Simulation summary

Compound, Symmetry, Case, Functional, E_vac − E_CBM [eV]
PbBr2, P-3m1, "sheet, 3 layers", PBE0@PBE, 3.72
AlIn2Ga3As6, P31m, "(10-10) surface, 6.1 Å film", RPBE, 4.06
GeSiO4, I41md, "(110) surface, 8.6 Å film", DFT-LDA, 5.81
ordered W0.5Mo0.5Te2, Pmmn, "two-dimensional crystal, 4-layer stack", HSE06@PBE, 3.53
ordered In0.2Ga0.4Al0.4As, I-4m2, "(100) slab, 8.1 Å thick", GGA-PBEsol, 4.15
B4P3N, -, two-dimensional crystal, DFT-LDA, 4.10
ordered Hg0.4Zn0.6S, -, "(11-20)-oriented slab, ca. 8 Å thick, in the ordered crystal's own setting, outermost S sites occupied by Te", DFT-LDA, 4.08
Sb2Te3, -, two-dimensional crystal, revPBE, 4.01
Si, -, "(110) slab, 7.7 Å film with H-terminated surfaces", HSE06 hybrid DFT, 3.30
BAs, P6_3/mmc, "two-dimensional crystal, 3-layer stack", rev-vdW-DF2, 5.05
RbBH4, -, "(001) film, about 10 Å thick (on the ordered crystal's own axes)", revPBE, 0.90
chalcopyrite CdGeAs2, -, "(110) slab, 6.4 Å thick", PW91, 4.56
MgZnO2, Pmn21, "(100) surface, 6.6 Å film", GGA-PBE, 3.56
SnSi2, P3m1, "(11-20) slab, 4.1 Å film with H-terminated surfaces", GGA-PBEsol, 3.05
ordered AlP0.2As0.8, I-4m2, "(100) slab, 8.0 Å thick", HSE06 hybrid DFT, 4.07
Na2ZnGeO4, C2221, "(010) surface, 7.7 Å film", GGA-PBEsol, 2.52